Calculated properties

hafnon (hafnium silicate), Cu on the Hf site, total spin moment of 4 μB in the +1 charge state and 3 μB in the 0 charge state; r²SCAN (remark: the same atoms are lower as another defect; the spin is unsure; one charge would lose its carrier to a band); generalised configuration coordinate offset ΔQ between the +1 and 0 charge states: 0.65 amu^½ Å; ΔR$_{max}$ between charge states +1 and 0: 0.02 Å
cassiterite (tin dioxide), Rh on the Sn site, total spin moment of 1 μB in the 0 charge state and 0 μB in the -1 charge state; DD-r²SCAN; generalised configuration coordinate offset ΔQ between the 0 and -1 charge states: 0.99 amu^½ Å; ΔR$_{max}$ between charge states 0 and -1: 0.08 Å